Computed values

At the HSE06 ΔSCF on r2SCAN+rVV10 geometries level, the clean (-111) face of ZrO2 in the monoclinic phase (remark: its lab check passed, but had no case like this; its calibration, in a metal, may not carry over) shows a Zr 3d5/2 core-level binding energy of an interior atom about 4 Å below the surface (relative to vacuum, calibrated against one experimental peak) of 186.76 eV.